Formula, Symmetry, Case, Functional, Length of the most stretched Sn–Sn bond at 0% tensile strain [Å], Length of the most stretched Sn–Sn bond at 1% tensile strain [Å], Length of the most stretched Sn–Sn bond at 2.5% tensile strain [Å], Length of the most stretched Sn–Sn bond at 5% tensile strain [Å], Length of the most stretched Sn–Sn bond at 7.5% tensile strain [Å], Length of the most stretched Sn–Sn bond at 10% tensile strain [Å]
Sn, I41/amd, "white-tin-type structure, in tension along [110], other stresses relaxed", r2SCAN, 3.050, 3.060, 3.075, 3.101, 3.126, 3.151